Computed values

| compound | symmetry | system | theory | energy quantum of the softest of the three localised helium vibrations with the host held fixed [meV] | ħω_2 of He in the frozen host (ω1 ≤ ω2 ≤ ω3) [meV] | vibrational quantum hν of He in a rigid host (stiffest of three modes) [meV] |
|---|---|---|---|---|---|---|
| Ta2N | #162 | He(i), another low site, He next to 4 Ta and 1 N, 1.72 Å from the nearest ideal Ta site | DFT-r2SCAN | 44 | 79 | 83 |
| Ta | P42/mnm | interstitial He, another low site, He next to 4 Ta, 1.83 Å from the nearest ideal Ta site | DFT-r2SCAN | 36 | 39 | 75 |
| Ti | #194 | He trapped at a vacancy, He next to 3 Ti | DFT-r2SCAN | 27 | 37 | 52 |